DFT results

magnesite (magnesium carbonate) (space group R3̄c, rhombohedral), (101̄4) face / band alignment in G0W0 (on r2SCAN's bands) / ionisation energy of the most stable surface (G₀W₀) 9.76 eV / G0W0 electron affinity of the most stable surface 0.60 eV
Fe₂Co₃ (space group I4/mmm, tetragonal) / OFR2 / computed VBM–CBM gap 0.00 eV